At the DFT (r2SCAN) level, Hf on Si's site next to Mg on Si's site in β-Si3N4 in P63/m (net spin 1 μB at charge +1 and 0 μB at charge 0, in a metastable form at charge 0) (remark: one charge would lose its carrier to a band; depends on the cell's size; such values missed their lab check) shows an emission linewidth at 0 K for electron capture by the +1 charge state of 0.43 eV.
At the optB88-vdW//rev-vdW-DF2 level, the reaction SiH4* + Cl* -> SiH3* + HCl* on silicon-terminated TaSi2(10-12) precovered with 9.2 Cl/nm² (1.53 nm² cell) (remark: not checked against measurements; the surface itself rearranges; an adsorbed state may be short-lived; the layer rearranges into a higher form than its reference, and a lower one may exist; the layer has a lower arrangement that the search missed; may include a further rebuilding of the surface; the layer is metastable) shows a ΔE_rxn (species adsorbed separately) of 0.99 eV.
According to HSE06 on r2SCAN geometries, an In atom (bonded to 6 O; 3.14 Å from the defect) at interstitial H (charge -1; as a hydroxyl; nearest metals In at 2.5 Å, Ga at 2.7 Å, In at 2.8 Å, In at 2.8 Å and In at 3.1 Å) in amorphous In-Ga mixed oxide with a molar In-to-Ga ratio of 3:1 (remark: such values missed their lab check, which had only other elements; a learned potential made the glass; metals trap two of the electrons, and in HSE06 such forms are almost never as stable as charge +1; the sign means little, as η is near 1) has a C_Q(¹¹⁵In) of -214 MHz.
According to DFT (r2SCAN), hafnium diffusing by the vacancy mechanism in orthorhombic Mo2C (molybdenum hemicarbide) in Pbcn (on Mo's site, paired with a vacancy of Mo, axes a < c < b, rich limits set by the pure elements or spontaneous vacancies, ignoring other compounds) (remark: this method missed its lab check; diffusion in real samples may be far faster) has a Mo-rich activation energy for diffusion via equilibrium vacancies of 5.08 eV and a C-rich activation energy for diffusion via equilibrium vacancies of 4.82 eV.
At the DFT (r2SCAN) level, Ti at the Si site of the Σ3 (112) symmetric tilt grain boundary about [1-10] in fluorite CoSi2 (0.96 solute atoms per nm²) shows a nearest-neighbor Ti-Co distance (shortest) of 2.34 Å, a nearest-neighbor Ti-Si distance (shortest) of 2.48 Å, a Bader charge of the Ti solute of 1.41 e and a dilation normal to the GB plane relative to the clean GB of 0.03 Å.
According to rev-vdW-DF2, HCOOH* dissociation to COOH* + H* on (CH3)3CN/Mo(321) with 3.0 (CH3)3CN species/nm² (1.67 nm² cell) (remark: not checked against measurements; the layer rearranges into a lower form than its reference; the layer has a lower arrangement that the search missed; the search may have missed a lower arrangement of the layer) has a ΔE_rxn (species adsorbed separately) of -0.76 eV.
According to RPBE//r2SCAN+rVV10, the removal of one surface atom as H2O(g) on rearranged fluorinated m-HfO2(-111) with surface F, after HF adsorption to a coverage of 6.1 nm⁻² (1.31 nm² cell) (remark: not checked against measurements; a rebuilt layer, which a real surface needn't reach; an upper bound) has a lowest removal energy found among the sites, with any ligands supplied by the surface of 0.75 eV.
At the rev-vdW-DF2 level, Rh(CO) adsorbed on Al/Rh-terminated RhAl(110) precovered with 11.9 Al per nm² (1.01 nm² cell) shows a total net Bader charge summed over the adsorbate atoms of -1.54 e, an adsorbate-induced work function change of -0.04 eV and a highest-frequency harmonic mode of the adsorbate of 1986 1/cm.
According to rev-vdW-DF2, the reaction WCl5(g) + 5/2 H2(g) → W(s) + 5 HCl(g) (remark: this method missed its lab check, putting depositions too far uphill) has a ΔE_elec of reaction of 0.70 eV, a Gibbs free energy of reaction at 200 °C and 1 bar partial pressure of each gas of -0.30 eV, a Gibbs free energy of reaction at 300 °C and 1 bar partial pressure of each gas of -0.51 eV and a Gibbs free energy of reaction at 400 °C and 1 bar partial pressure of each gas of -0.72 eV.
At the optB88-vdW//rev-vdW-DF2 level, MoI4* + SiI3* -> MoI3* + SiI4* on Si-terminated Mo5Si3 (110) (remark: this method puts whole depositions too far uphill) shows a ΔE_rxn (species adsorbed separately) of -1.68 eV.
According to HSE06 on r2SCAN geometries, a Ga atom (bonded to 4 O; 2.50 Å from the defect) at an O vacancy (charge 0; the missing O was bonded to 2 Ga and 1 Zn; nearest metals Zn at 1.5 Å, Ga at 1.6 Å, Ga at 2.5 Å, Zn at 3.0 Å and Ga at 3.3 Å) in amorphous Ga-Zn mixed oxide with a molar Ga-to-Zn ratio of 1:1 (remark: such values missed their lab check; a learned potential made the glass) has a nuclear quadrupole coupling constant C_Q of ⁷¹Ga of 20.3 MHz.
According to HSE06 on r2SCAN geometries, a Ga atom (neighbours O at 1.82, 1.83, 1.85 and 1.93 Å; nearest metal In at 3.03 Å; 2.91 Å from the defect) at interstitial H (charge +1; as a hydroxyl; nearest metals Ga at 2.4 Å, Ga at 2.5 Å, Ga at 2.9 Å, Ga at 2.9 Å and In at 3.4 Å) in amorphous 2:3:1 indium-gallium-zinc oxide (remark: such values missed their lab check; a learned potential made the glass) has a nuclear quadrupole coupling constant C_Q of ⁷¹Ga of 20.0 MHz and an asymmetry η_Q of the quadrupole coupling tensor of 0.19.
According to RPBE//r2SCAN+rVV10, the etch step (*Ge)(*GeH)GeCl2 + HCl(g) → (*Ge)GeCl3 + *GeH2 (HCl breaking the Ge-Ge chain bond; once the site has reacted with 1 HCl) on Ge(110), with one H on each top Ge atom (1.36 nm² cell) (remark: r2SCAN+rVV10 missed its lab check on barriers; a higher saddle may lie on the way; other bonds change too; the saddle covers only a later part of the step; the saddle covers only part of the step) has a reverse activation energy of 0.75 eV.
At the rev-vdW-DF2 on r2SCAN+rVV10 geometries level, Zr adatom on free-standing 1L 1H-WS2 with one top-face S atom exchanged for O (remark: the same calculation in r2SCAN+rVV10 missed its lab check) shows an energy at the penetration transition state, referenced to the free atom of 0.12 eV and an energy change from an adatom on the pristine sheet to the transition state for crossing the sheet of 2.62 eV.
At the LAK on r2SCAN geometries level, an O atom (bonded to 2 Ga and 1 Zn; 3.90 Å from the defect) at an O vacancy (charge 0; the missing O was bonded to 3 In; nearest metals In at 1.7 Å, In at 2.0 Å, In at 2.3 Å, Ga at 3.0 Å and Ga at 3.5 Å) in amorphous 3:2:1 indium-gallium-zinc oxide (remark: such values missed their lab check; a learned potential made the glass) shows a C_Q(¹⁷O) of 4.60 MHz.
At the ωB97X-D3(BJ) level, the gas-phase ligand exchange MoH2Cp2 + SiCl4 → MoHCp2Cl + SiHCl3 shows a reaction entropy change ΔS at 298 K and a pressure of 1 bar of 17.0 J/(mol K) and a zero-point energy correction to the reaction enthalpy of 3.5 kJ/mol.
According to HISS, Mo on Ti's site in tetragonal SrTiO3 in I4/mcm (net spin 0 μB at charge +2 and 1 μB at charge +1) (remark: depends on the cell's size; may include a distortion of the host itself; such values missed their lab check) has a lattice relaxation energy in charge state +2, starting from the relaxed structure of charge state +1 of 1.10 eV, a HR factor, q = +2, starting at the q = +1 geometry of 19, a ħω_eff, charge state q = +2, along the +2/+1 configuration coordinate of 50 meV, a lattice relaxation energy in charge state +1, starting from the relaxed structure of charge state +2 of 1.10 eV, a HR factor, q = +1, starting at the q = +2 geometry of 19 and a ħω_eff, charge state q = +1, along the +2/+1 configuration coordinate of 52 meV.
According to r2SCAN+rVV10, the etch step CH3F(g) → CH3 (on 1 O) + F (on 1 Ti), with the surface's Ti-O parted (CH3F breaking its C-F bond) on bare anatase TiO2(001) (1.28 nm² cell) (remark: the saddle covers only a later part of the step; the surface is metastable, as it has a lower form) has a TS Bader partial charge on the reacting Ti atom of 2.33 e, a TS Bader partial charge on the reacting O atom of -0.92 e, a TS Bader partial charge on the reacting C atom of 0.19 e and a TS Bader partial charge on the reacting F atom of -0.64 e.
According to DFT (PBEsol), W diffusion along the Σ11 [1-10] symmetric tilt boundary with a (113) boundary plane in fcc Rh (remark: the same calculation in r2SCAN missed its lab check) has a ΔE_seg (reference: most stable solute site in bulk Rh, negative = segregation favored) of -0.01 eV.
According to ωB97X-D3(BJ), TaI5 + CH3SH → Ta(CH3S)I4 + HI (gas-phase protonolysis) has a ΔS‡(298 K, 1 bar) relative to separated reactants on the singlet surface of -167.1 J/(mol K) and a zero-point vibrational energy contribution to the enthalpy of activation from separated reactants along the singlet path of -4.5 kJ/mol.
At the r2SCAN + transition-state theory level, amorphous indium zinc oxide (1:5 In:Zn) with one O replaced by F (mean over sites) (remark: a learned potential made the glass; not checked against measurements; a lower hop is often missed; one hop doesn't show how mobile it is) shows a log10 of the F jump frequency per second via the lowest-barrier path, q = +1, at 100 °C of -8.2, a log10 of the F jump frequency per second via the lowest-barrier path, q = +1, at 250 °C of -2.2 and a log10 of the F jump frequency per second via the lowest-barrier path, q = +1, at 400 °C of 1.2.
According to HSE06 on r2SCAN geometries, an O atom (bonded to 1 In and 3 Zn at 1.98 to 2.05 Å) in amorphous In-Zn mixed oxide with a molar In-to-Zn ratio of 1:2 (defect-free, quenched sample 6) (remark: such values missed their lab check; a learned potential made the glass) has a C_Q(¹⁷O) of -2.27 MHz.
According to ωB97X-D3(BJ), gaseous MnCp(CO)2(PH3)⁻ (doublet, in loosely held pieces, anion of: dicarbonyl(cyclopentadienyl)(phosphine)manganese) has a Hirshfeld charge of the manganese atom of -0.03 e and a Hirshfeld atomic spin population of manganese of 1.29.
According to ωB97M-V/C-PCM//B3LYP-D4, Si–Si bond scission in SiF3-SiH3 (Si cluster model) by aqueous F⁻ in the presence of NH4⁺ (3 further explicit waters, etchant at 1 mol/L, its parts already together, associative path) (remark: this method missed its lab check; the change with temperature is unreliable) has a log10(k_Eyring/s⁻¹) per bond at 80 °C with 1 mol/L pre-associated etchant of -0.1.